Simulation summary

bare C54 TiSi2(001) surface, reaction RuCpEt(CO)2 → Ru(C5H5)Et(CO)* + CO* (RuCpEt(CO)2 = dicarbonyl(cyclopentadienyl)(ethyl)ruthenium), 1.57 nm² cell, gas at 10 Pa / transition-state theory on optB88-vdW//r2SCAN+rVV10 (remark: r2SCAN+rVV10 missed its lab check on sticking probabilities; a higher saddle may lie on the way; includes a rearrangement of the surface; other bonds change too; the adsorbed molecule has a nearly broken bond; the slab has a lower form) / log10 of the rate constant from the adsorbed state in s⁻¹ at 250 °C 11.6
clean (110) surface of tungsten, reaction HfCl4 → HfCl3* + Cl* at a full inhibitor layer of tris(dimethylamino)(methyl)silane (bound by SiMe(NMe2)3 → SiC5H15N2* + C2H6N*; 1.3 per nm²), less one molecule per cell,, 1.48 nm² cell, gas at 10 Pa / transition-state theory on optB88-vdW//r2SCAN+rVV10 (remark: not checked against measurements; with estimated vibrations) / log10 of the rate constant from the adsorbed state in s⁻¹ at 250 °C 8.8